Simulation summary

Formula & Space group & System & Method & Remark & Net p spin on the atom (in its PAW sphere) [electrons] \\
\hline
baddeleyite-type HfO₂ & - & Si–O complex (Si(Hf)–Oᵢ), charge -1, spin 1/2, about C1 symmetry, nucleus: O with 3 Hf at 2.00 to 2.14 Å and 1 O at 2.26 Å, 3.64 Å from the atom with the most spin & DFT-HSE06 & this charge is never the stable one & 0.026 \\
m-ZrO₂ & - & Zr self-interstitial, charge +1, spin 1/2, about C1 symmetry, nucleus: O with 4 Zr at 2.13 to 2.26 Å, 4.7 Å from the atom with the most spin & DFT-HSE06 & - & 0.007 \\
β-Si3N4 & P63/m & S on N's site, charge -2, spin 1/2, on the N site with 3 Si at a mean 1.74 Å, about C1 symmetry, nucleus: N with 3 Si at 1.71 to 1.80 Å, 1.8 Å from the atom with the most spin & DFT-HSE06 & this charge is never the stable one & 0.036 \\
quartz (SiO₂) & P3₂21 & Li interstitial, charge 0, spin 1/2, about C1 symmetry, nucleus: O with 2 Si at 1.61 to 1.63 Å, 3.29 Å from the atom with the most spin & DFT-HSE06 & this charge is never the stable one; its structure isn't quite that of the measured centre & 0.008 \\
sapphire (Al₂O₃) & - & oxygen divacancy (V(O)–V(O)), charge +1, spin 1/2, about Ci symmetry, nucleus: O with 4 Al at 1.85 to 2.00 Å, 1.95 Å from the atom with the most spin, mean of 2 alike & DFT-HSE06 & - & 0.016 \\